{"formula": "Fe2Pt3Pd2", "sg": "C2/m", "case": "spins up-up-down", "xc": "r²SCAN", "net magnetic moment μ [μB/atom]": 0.35}